reaction 5 Zn(C2H5)2(g) + MoF5(g) → Mo(s) + 5 Zn(C2H5)F(g) + 5 C2H4(g) + 5/2 H2(g) / r²SCAN+rVV10//rev-vdW-DF2 (remark: this method missed its lab check, putting depositions too far uphill) / reaction energy (electronic): 3.33 eV / reaction free energy at 200 °C with each gas at 1 bar: -1.48 eV / reaction free energy at 300 °C with each gas at 1 bar: -2.34 eV / reaction free energy at 400 °C with each gas at 1 bar: -3.18 eV
reaction Ru(acac)2(CO)2(g) + 18 H2O(g) → Ru(s) + 12 CO2(g) + 25 H2(g), acac: acetylacetonate / RPBE//rev-vdW-DF2 (remark: this method missed its lab check, putting depositions too far uphill) / reaction energy (electronic): 7.77 eV / reaction free energy at 200 °C with each gas at 1 bar: -6.30 eV / reaction free energy at 300 °C with each gas at 1 bar: -8.28 eV / reaction free energy at 400 °C with each gas at 1 bar: -10.32 eV